Simulation summary

[ωB97X-D3(BJ)] gaseous Bi(SH)2⁻, singlet, anion of: bis(sulfanyl)bismuth: center-to-ligand Bi-S separation = 2.549 Å, angle between two Bi–S bonds = 100 °
[r2SCAN+rVV10] LaF₃ (0001), top La atom (originally bonded to 9 F) carrying 1 N2H4, surface unit cell of 1.33 nm²: net Bader charge on the La atom = 2.37 e, total ligand charge by Bader partitioning = 0.07 e, La atom outward displacement = 0.05 Å, minimum La-surface bond length = 2.41 Å, remaining surface coordination of the La atom, ligands excluded = 9
[RPBE//rev-vdW-DF2] reaction cyclo[C(CH2CH3)CH2CH2CHCH]* → EtCpH* + H* on Al-terminated RuAl(100), EtCpH: 1-ethylcyclopentadiene (remark: not checked against measurements): reaction energy relative to isolated adsorbed species, without coadsorbate interactions = 0.28 eV
[r2SCAN meta-GGA] monoclinic HfO2 in P21/c, interstitial N, charge +1, C1 symmetry, local vibrational mode: the only one (remark: its lab check passed, but had no case like this): harmonic ¹⁴N → ¹⁵N isotope shift for the defect N atom = -14.5 1/cm, Δω_harm (¹⁶O → ¹⁸O at an O site 1.46 Å from the defect N) = -15.1 1/cm
[CCSD(T)//ωB97X-D3(BJ)] dissociation of Si(SiH₃)Cl₃ into Si(SiH₃)Cl₂ and Cl in the gas phase (remark: not checked against measurements): bond dissociation energy at 0 K = 4.60 eV
[r2SCAN+rVV10] amorphous SiO2, reaction Si-O + H2 → Si-H + H-O of one molecule with one Si-O bond, at one 1.65 Å bond picked for a low transition state, with the attacked Si bonded to 4 O, and the leaving O to 2 Si at an angle of 157° to the bond (remark: this method missed its lab check on reaction energies; a learned potential made the glass): change in Gibbs free energy on reaction at 1 bar per gaseous species and 25 °C = 0.83 eV, change in Gibbs free energy on reaction at 1 bar per gaseous species and 400 °C = 1.32 eV, change in Gibbs free energy on reaction at 1 bar per gaseous species and 900 °C = 1.96 eV
[harmonic transition-state theory on optB88-vdW//rev-vdW-DF2] the reaction CH3CH2OH* → CH3CHOH* + H* on Mo(110) precovered with 10.7 F per nm², 1.12 nm² cell (remark: the same calculation in rev-vdW-DF2 missed its lab check on clean surfaces' barriers; the layer rearranges into a higher form than its reference, and a lower one may exist; the layer has a lower arrangement that the search missed; the barrier may be too high, as the path starts above the reactants' lowest state): log10 of the reverse rate constant in s⁻¹ at 300 °C, per site at unit coverages = 4.7
[ωB97M-V//ωB97X-D3(BJ)] gas-phase dissociative electron attachment e⁻ + LaCl2(OiPr) → LaCl(OiPr) + Cl⁻ (remark: not checked against measurements): 0 K thermochemical threshold energy = 1.79 eV